Calculated properties

Calculations on migration of the F interstitial in TiN (titanium nitride) (space group Fm-3m, no. 225) (in 1 bar HF + 1 bar H2, dilute limit assumed, compound phases excluded) with RPBE + harmonic transition-state theory on rescaled r2SCAN geometries and vibrations (remark: not checked against measurements) yield a log10 of the permeability in atoms/(m s) (100 °C) of -68.3, a log10 of the permeability in atoms/(m s) (400 °C) of -29.9 and a log10 of the permeability in atoms/(m s) (800 °C) of -12.0.